Calculated properties

r2SCAN predicts that intermetallic Sc2IrPt3 (R-3m) has a density of states within about 0.4 eV of the Fermi level of 0.845 states/eV per atom, a shear modulus (Hill average) of 84.62 GPa, a Young's modulus (Hill average) of 223.3 GPa, an elastic constant C11 of 334.6 GPa, an elastic constant C12 of 155.5 GPa and an elastic constant C13 of 132.5 GPa. r2SCAN predicts that Gd3CuO6 (gadolinium copper oxide) (P-1) has a lowest optical phonon at the zone centre (negative if imaginary) of 73.04 cm⁻¹.